Crystal, Symmetry, Case, Method, Remark, Electron affinity (EA) [eV], expt.
GeCrTe₃, R3̄, "nanosheet, 2-layer slab", r2SCAN+rVV10, -, 4.59, -
SnO, Pmn21, "sheet, 2 layers", HSE06@PBE, -, 2.92, "SnO (P4/nmm): electron affinity 3.8 eV (printed film about 4 nm thick, UPS)"
GeSSe, P3m1, "nanosheet, 1 monolayer", PBE+D3(BJ), doubtful, 5.86, -
ordered Mg₀.₅Zn₀.₅Se, -, "(112̄0) slab, film thickness ~10 Å", revPBE+D3(BJ), -, 3.41, -
zinc-blende SiGe, F-43m, "(110) surface, 9.8 Å film, hydrogen-capped", PBEsol, -, 3.49, -
ordered W₀.₅Mo₀.₅Se₂, Pmmn, "nanosheet, 2-layer slab", PBE+D3(BJ), -, 3.83, -
Li₄PH, I4₁/a, "(001) face, slab thickness = 9.0 Å", MS2, -, 1.69, -
WSTe, -, nanosheet, HSE06, doubtful, 4.34, -
ordered In₀.₅Ga₀.₅P, Pmn2₁, "(100) face, slab thickness = 6.0 Å", HSEsol, -, 4.24, -
2H-zinc(II) sulfide, -, "(112̄0) face, slab thickness = 3.8 Å", PW91+U, -, 3.27, "ZnS (cubic, F-43m): electron affinity 3.9 eV (298 K)"
PbSnS₂, Amm2, "(010) face, slab thickness = 8.2 Å", HSE06@PBE, -, 3.85, -
ferroelectric orthorhombic hafnium dioxide, -, "(100) face, slab thickness = 7.8 Å", HSE06@PBE, -, 2.42, HfO2 (phase not stated): electron affinity 2.7 eV
rock-salt LiBr, Fm-3m, "(001) surface, 16.2 Å film", PBEsol, -, 1.65, -
alpha-gallia, -, "(0001) face, slab thickness = 4.5 Å", optB86b-vdW, -, 4.02, Ga2O3 (β): electron affinity 4 eV (bulk)
LiCoF₄, P2₁/c, "(010) face, slab thickness = 9.6 Å", WC, not the ground state, 7.54, -
MgHg₂Te₃, I4̄m2, "(100) face, slab thickness = 6.9 Å", PBEsol, -, 4.02, -
Be₃ZnO₄, Amm2, "(010) face, slab thickness = 17.0 Å", HSE06@PBE, -, 3.73, -
hafnon (hafnium(IV) silicate), -, "(110) face, slab thickness = 9.3 Å", PBE, -, 3.30, -
B1 barium monosulfide, -, "(001) face, slab thickness = 12.9 Å", HSE06@PBE, -, 1.84, "BaS (cubic, Fm-3m): electron affinity 0.84 eV (800 K)"
c-boron nitride, -, "(110) face, slab thickness = 15.3 Å", r2SCAN+rVV10, -, 3.84, "BN (cubic, F-43m): electron affinity -0.3 eV"
WTe2, -, "Mo substituting for W in a sheet, 1 in 12", LDA, -, 3.79, -
AlTe (aluminium monotelluride), -, nanosheet, LDA, -, 3.64, -
ordered Al₀.₂₅Ga₀.₇₅N, Cm, "(010) face, slab thickness = 7.9 Å", HSEsol, -, 3.41, -
Al₆TeSe₃S₂, -, nanosheet, PBEsol, doubtful, 3.98, -